1. Sr$_{3}$TiFe$_{2}$O$_{9}$ (space group P4/mmm, #123): TASK density of states within about 0.4 eV of the Fermi level 0.117 states/eV per atom, spin polarisation near the Fermi level 39.87 %, largest spin moment on one atom 3.614 μB
2. ZrTlAl$_{2}$ (space group P4/mmm, #123): MACE-MPA-0 (machine-learned potential) shear modulus (Hill average) 42.20 GPa, Young's modulus (Hill average) 109.2 GPa, elastic constant C11 123.5 GPa, elastic constant C12 67.16 GPa, elastic constant C13 66.92 GPa, elastic constant C33 145.7 GPa
3. C$_{18}$H$_{12}$N$_{4}$ (space group P-1, #2), (001)-plane biaxial strain: +3%, cell clamped out of plane: non-SCC DFTB+LJ (tight binding) (remark: doubtful) mean electron mass 6.92 m_e
4. Fe4CoPt3 (space group P4/mmm): HSE06 density of states within about 0.2 eV of the Fermi level 0.368 states/eV per atom, spin polarisation near the Fermi level -47.11 %, largest spin moment on one atom 3.525 μB
5. hcp argon (space group P6$_{3}$/mmc, #194): PET-OMat-S (machine-learned potential) (remark: doubtful: it includes the strain energy of another functional's geometry) energy relative to the fcc structure 0.38 meV/atom
6. NbV2P (space group Cmcm): MS1 density of states within about 0.2 eV of the Fermi level 0.527 states/eV per atom
7. Sr$_{2}$Zn$_{3}$Cd$_{5}$ (space group P-4m2, #115): r2SCAN density 6.406 g/cm³, mean distance to the nearest neighbour 2.869 Å, lattice constant a 4.572 Å, lattice constant c 11.58 Å, mean distance from the Cd site to its first shell of neighbours 2.837 Å
8. MgYIr$_{4}$ (space group F-43m, #216): LDA Poisson's ratio (Hill average) 0.345, longitudinal speed of sound in a polycrystal 4.859 km/s, transverse speed of sound in a polycrystal 2.366 km/s, elastic Debye temperature 310.7 K
9. Pb$_{3}$Ge$_{5}$Se$_{2}$Te$_{6}$ (space group Cm, #8), [100] axis strained uniaxially by -0.5%: LAK mean electron mass 0.43 m_e
10. NaP$_{3}$O$_{8}$ (space group C2/m, #12), [001] axis strained uniaxially by -1%: G0W0+BSE binding energy of the lowest direct exciton 1.496 eV, refractive index at 589 nm with excitons 1.599
11. Cu$_{2}$NiSn (space group P4/mmm, #123), [110] axis strained uniaxially by -4.5%: PBEsol+DMFT largest lasting moment of a d shell in the paramagnet 0.044 μB, largest instantaneous moment of a d shell 0.924 μB, mass enhancement of the quasiparticles 1.138
12. La$_{2}$Ir$_{3}$CuGa$_{4}$ (space group P-4m2, #115), under biaxial strain of -2% in the (110) plane: r²SCAN+SOC density of states within about 0.2 eV of the Fermi level 0.671 states/eV per atom